Simulation summary

Task: estimate the r2SCAN+rVV10 result for the reaction MoOF3* + H2 → MoHOF2* + HF on hydroxylated monoclinic ZrO$_2$(-111), with 4.5 bridging OH per nm², carrying the product of O-H* + MoOF$_4$ → O-MoOF$_3$* + HF (1.33 nm² periodic slab model) (remark: the saddle may be that of another motion).
Answer: d$_{TS}$(H–F) of the bond formed in the reaction 0.96 Å, d$_{TS}$(Mo–H) of the bond formed in the reaction 1.77 Å, H-H distance at the transition state, for a bond that the reaction breaks 1.32 Å, Zr–F separation at the saddle point for the bond that breaks 3.66 Å, Mo–F separation at the saddle point for the bond that breaks 3.81 Å and lower bound on the imaginary frequency along the reaction coordinate at the transition state 34 cm^-1

Task: estimate the r2SCAN+rVV10 result for the reaction WF5* + H2 → WHF4* + HF on disordered RuO2 layer on Ru(0001), with 3.8 OH per nm² (a model of ruthenium's native oxide), carrying the product of WF6 → WF5* + F* (with further changes of bonds) (1.57 nm² cell) (remark: one patch of a glass that a learned potential made; the precursor's own reaction is doubtful).
Answer: d$_{TS}$(H–F) of the bond formed in the reaction 1.48 Å, d$_{TS}$(W–H) of the bond formed in the reaction 1.98 Å, H-H distance at the transition state, for a bond that the reaction breaks 0.83 Å, Ru–F separation at the saddle point for the bond that breaks 2.99 Å, W–F separation at the saddle point for the bond that breaks 3.20 Å and lower bound on the imaginary frequency along the reaction coordinate at the transition state 196 cm^-1